Computed values

Task: estimate the HSE06 result for Rb4HClBr2 (space group P2/m) (-2% uniaxial strain along [001]).
Answer: lowest optical phonon at the zone centre (negative if imaginary) 35.43 cm⁻¹